DFT results

We ran DFT-r2SCAN on a neutral O monovacancy in rhombohedral MnScTi$_2$O$_6$ (R3, #146) (O-rich growth conditions) and found that its E$_f$ is 6.1 eV.
When cubic Ba$_3$Y$_2$Si$_3$O$_{12}$ (Ia-3d, #230) is calculated with DFT-HSE06, the calculated minimum direct band gap is 4.32 eV.
We ran DFT-r2SCAN on tetragonal BaMn$_2$Co$_4$Ge$_2$ (P4/mmm, #123) and found that its calculated band-gap energy is 0.0 eV.
We ran DFT-r2SCAN on RbNaCu2O4 (Pnma) and found that its shear modulus is 18 GPa and its Young's modulus (Y) is 46 GPa.